formula	space group	system	functional	remark	result	observed
Ni2CaGe2	#139	-	Meep, on r²SCAN	-	dense L/S contrast of the mask 96.2 %; best focus (BF) difference between two pitches on the photomask 6.2 nm	-
Ni2MnMg3	#227	transition: Curie	DFT (r2SCAN)	-	magnetic energy difference E_disordered − E_ordered 32 meV per spin; ratio of spin-disordered to spin-ordered local moment magnitude 103 %; pressure change on spin disordering 0.2 GPa	-
PtAcGe3	#107	-	r²SCAN+rVV10	-	mean atomic volume 20.8 Å3/atom	-
Ba3VO6	Cmc21	-	hybrid DFT (HSE06)	-	calculated band gap E_g 1.13 eV	-
MgAgAs-type PtTiGe	-	-	strained cells' stresses (r²SCAN)	-	P-wave modulus M as provided to AMSET 257 GPa	-
wurtz-stannite CdAg2GeS4	-	-	r²SCANh	-	calculated smallest direct band-gap energy E_g,dir 1.74 eV; calculated band gap with SOC 1.73 eV; crystallographic density D_x 4.78 g/cm^3; ΔE vs. competing phases -11 meV atom⁻¹	density = 4.8334 g/cm³ (orthorhombic, Pmn2_1, X-ray density); CdAg2GeS4 (orthorhombic, Pna2_1, Pna21): band gap = 2.32 eV
ZrLuN2	#166	-	DFT (r2SCAN)	-	total magnetic moment per atom 0.00 μB/atom	-
AlFeSi	#107	-	r²SCAN+DMFT at 600 K with a fixed double counting	-	paramagnetic PF (DMFT, 600 K) 23.0 μW/(cm K²)	-
ordered Mg0.6Hg0.4Se	#119	-	DFT (r2SCAN)	-	hydrostatic piezoelectric coefficient d_h 0.0 pC/N; max. piezoelectric shear coefficient d_shear 11.3 pC/N; k²_max (thickness-shear mode) 2.7 %; sensor FOM (clamped thin film) 3.0 GV/m	-
Ta7B4C4	#71	-	DFT (r2SCAN)	-	crystallographic density D_x 13.96 g/cm^3; ΔE vs. competing phases -16 meV atom⁻¹; cohesive energy of the solid 8.16 eV per atom; total DOS at the Fermi energy 0.17 per eV per atom	-
Ti6ON2	P-31m	-	DFT (r2SCAN)	-	G 104 GPa; Young's modulus of elasticity 265 GPa	-
BeZnO2	#122	-	an optimally tuned hybrid with spin-orbit coupling	-	calculated band gap E_g 5.80 eV	-
Al2BaTe4	#125	-	r²SCAN+rVV10	-	compression modulus 26 GPa	-
InSmS3	#62	-	DFT (r2SCAN)	4f levels left out	calculated band gap E_g 1.20 eV	-
InZn3CuS5 (01-2) surface	#1	-	DFT (r2SCAN)	-	surface energy γ 0.48 J/m2	-
SnHgAs2	#122	-	r²SCAN+rVV10	without scattering by electrons	lattice thermal conductivity κ_a at room temperature from r2SCAN BTE calculations 1.01 W/mK; κ_ph(300 K) parallel to b from the Peierls–Boltzmann equation at the r²SCAN level 1.01 W/mK; c-axis lattice thermal conductivity at room temperature from the Boltzmann transport equation with r2SCAN 0.97 W/mK; isotropic average of the lattice thermal conductivity tensor at room temperature without isotopic disorder (phonon Boltzmann equation, r2SCAN meta-GGA) 1.00 W/mK; largest eigenvalue of κ_lat (r2SCAN, phonon BTE, T = 300 K) 1.01 W/mK	-
Nd2GeBr2	P-3m1	-	r²SCAN+rVV10	-	mean atomic volume 31.4 Å3/atom	-
CsAg3Te2	C2/m	-	r²SCAN+rVV10	-	mean atomic volume 29.4 Å3/atom	-
TaNd3O7	#63	-	hybrid DFT (HSE06)	4f levels left out	calculated smallest direct band-gap energy E_g,dir 4.93 eV	-
PdSbSe	#198	element: Sb	DFT (r2SCAN)	-	range of ¹²¹Sb isomer shifts across sites 0.00 mm/s; ¹²¹Sb quadrupole coupling constant 11.72 mm/s	-
Sc4S3 (321) surface	#220	-	DFT (r2SCAN)	-	surface energy γ 1.17 J/m2	-
In2SiO5	#58	-	hybrid DFT (HSE06)	-	electronic part of the relative permittivity (ε_el) 3.00; minimum optical phonon frequency at q = 0 69 1/cm; maximum phonon frequency ω_max at Γ (with NAC) 1003 1/cm	-
Li2HfWO6	R3	-	hybrid DFT (HSE06)	-	lattice thermal conductivity along the most conductive direction at room temperature from the Boltzmann transport equation with HSE06 4.97 W/mK	-
Sc2Se2S	#70	temperature: 600, bands: hse06, carriers: electrons, doping: 19	AMSET without the carriers' screening of phonons (r²SCAN's bands fitted to HSE06's, with spin-orbit coupling)	-	AMSET-calculated electron mobility μ_e at 600 K 19 cm² V⁻¹ s⁻¹; AMSET electron mobility along the second-best axis at 600 K 17 cm² V⁻¹ s⁻¹; fraction of electron scattering due to polar phonons in the pure crystal at 600 K 98 %; electron POP scattering rate at 600 K (undoped crystal) 195.3 per ps; AMSET-calculated mobility at 600 K for an electron concentration of 10¹⁹ cm⁻³ 18 cm² V⁻¹ s⁻¹; electrical conductivity at an electron concentration of 10¹⁹ cm⁻³ and 600 K (AMSET) 28 S/cm	-